[LDA] hexagonal GaBNP [#187]: volume = 15 Å³ per atom
[GGA-PBEsol] orthorhombic NbVN₂ (niobium vanadium nitride) [#25], (001) plane strained biaxially by +1.5%: volume = 10 Å³ per atom